{"formula": "diamond-cubic Ge", "sg": "Fd-3m, cubic", "case": "nitrogen–silicon complex (N_Ge–Si_Ge), at the measured lattice, charge 0, spin 1/2, about Cs symmetry, nucleus: Ge with 4 Ge at 2.45 Å, 6.17 Å from the atom with the most spin, mean of 2 alike", "xc": "DD-PBE0 on HSE06 geometries", "remark": "the isotropic part lacks core polarization", "⁷³Ge isotropic HF parameter a [MHz]": -8.08, "b(⁷³Ge) (hyperfine tensor with A∥ = a + 2b) [MHz]": -1.04}
{"formula": "alpha-quartz GeO2", "case": "substitutional magnesium on the germanium site (Mg_Ge), charge +1, spin 3/2, about C2 symmetry, nucleus: Ge with 4 O at 1.72 to 1.82 Å, 1.82 Å from the atom with the most spin, mean of 2 alike", "xc": "DFT-HSE06", "remark": "a lower, rearranged state exists; the ground state is unsure; the isotropic part lacks core polarization", "⁷³Ge isotropic HF parameter a [MHz]": 4.95, "b(⁷³Ge) (hyperfine tensor with A∥ = a + 2b) [MHz]": 0.13}
{"formula": "alpha-Al2O3", "case": "fluorine–germanium complex (F_O–Ge_Al), charge +1, spin 1/2, about C1 symmetry, nucleus: Ge with 5 O at 1.88 to 2.13 Å, part of the defect and with the most spin", "xc": "DFT-HSE06", "remark": "this charge is never the stable one; the isotropic part lacks core polarization", "⁷³Ge isotropic HF parameter a [MHz]": -1261, "b(⁷³Ge) (hyperfine tensor with A∥ = a + 2b) [MHz]": -12.3}